With r2SCAN meta-GGA, we obtain for Sc6Au5Zn (space group Cmmm, no. 65) an absorptive part of the interband relative permittivity at 0.5 eV of 104, an absorptive part of the interband relative permittivity at 0.75 eV of 40, an absorptive part of the interband relative permittivity at 1 eV of 18, an absorptive part of the interband relative permittivity at 1.25 eV of 11, an absorptive part of the interband relative permittivity at 1.5 eV of 9.5 and an absorptive part of the interband relative permittivity at 2 eV of 7.8.